Computed values

| formula | symmetry | case | method | result |
|---|---|---|---|---|
| MnGe(BO3)2 | R-3 | (01-12) surface, ending in B over O, from the bulk band edges | hybrid DFT (HSE06) | electron affinity χ 2.75 eV |
| YF₃ | P6₃/m | O at the F position, growth conditions most conducive to defect formation | r2SCAN with HSE06 band edges | formation energy (charge +3, Fermi level at VBM) -0.80 eV; formation energy (charge +2, Fermi level at VBM) -1.21 eV; formation energy (charge +1, Fermi level at VBM) 0.10 eV; formation energy (charge 0, Fermi level at VBM) 1.85 eV; formation energy (charge -1, Fermi level at VBM) 6.03 eV |
| (511) Ca₃Zr₂O₇ surface | Cmcm | terminated by 5 O over 2 O, from the bulk band edges | DFT (r2SCAN) | electron affinity χ 2.04 eV |
| CaCr(PO4)2 | C2/m | (001) surface, ending in half a plane of Ca over O | DFT (r2SCAN) | site-projected magnetic moment of the outermost Cr atoms 1.69 μB |
| (101̄4) beta-NaN₃ surface | - | terminated by N over NaN | DFT (r2SCAN) | calculated E_g,surf 4.10 eV |
| monoclinic La₂Ti₂O₇ | - | N at the O position, at (0.27, 0.66, 0.59), Wyckoff 2a | r2SCAN with HSE06 band edges | (+2/+3) level relative to the valence band maximum 1.46 eV; (+2/+3) level's depth below the conduction band minimum 3.03 eV |
| hexagonal WC | - | dilute Sr at the W position | DFT (r2SCAN) | enthalpy of solution at saturation 8.73 eV; ΔV 10.4 Å³ per solute atom |
| SnMoO4 | I41md | (110) surface, ending in half a plane of O over half a plane of O and SnMo | DFT (r2SCAN) | tensile surface stress τ averaged over in-plane directions -0.3 N/m |